DFT results

When RuPt2AgCu4 (space group R-3m) is calculated with MACE-MPA-0 (machine-learned potential), the formation enthalpy is 0.08 eV per atom.

When CdGaSbTe (space group R3m) is calculated with PBEsol, the formation enthalpy is -0.22 eV per atom.

We ran LAK on Sn3Si7 (space group Cm) (remark: doubtful: it includes the strain energy of another functional's geometry) and found that its formation enthalpy is 0.16 eV per atom.

When CaSb2VO6 (space group R3) is calculated with PBE+U, the formation enthalpy is -2.24 eV per atom.

We ran PBEsol on W8SiC3 (space group R-3m) and found that its formation enthalpy is 0.26 eV per atom.

When In4Al3P5As2 (space group R3m) is calculated with r2SCAN, the formation enthalpy is -0.49 eV per atom.

We ran HSE06 on Ti2VSn (space group P42/mmc) (remark: doubtful: it includes the strain energy of another functional's geometry) and found that its formation enthalpy is -0.38 eV per atom.

We ran r2SCAN on WFe2Ni5 (space group I4/mmm) and found that its formation enthalpy is 0.07 eV per atom.

We ran r2SCAN on Ti2MoRh (space group Fm-3m) and found that its formation enthalpy is -0.55 eV per atom.

We ran r2SCAN on AgCuHgGeTe4 (space group P1) (remark: doubtful: it includes the strain energy of another functional's geometry) and found that its formation enthalpy is -0.11 eV per atom.

When Pd4Al (space group I4/m) is calculated with PBEsol, the formation enthalpy is -0.51 eV per atom.

When Sr2CdAuZn4 (space group Pm) is calculated with rMS-RPBEl (remark: doubtful: it includes the strain energy of another functional's geometry), the formation enthalpy is -0.27 eV per atom.

When TaWIrRh5 (space group Amm2) is calculated with PET-OMat-S (machine-learned potential), the formation enthalpy is -0.47 eV per atom.

When NiSeO (space group P2_13) is calculated with BEEF-vdW, the formation enthalpy is -0.35 eV per atom.

We ran rev-vdW-DF2 on Ga4Al3As7 (space group P1) (remark: doubtful: it includes the strain energy of another functional's geometry) and found that its formation enthalpy is -0.39 eV per atom.

We ran RPA@r2SCAN on titanium(IV) selenide (space group R-3m) and found that its formation enthalpy is -1.19 eV per atom.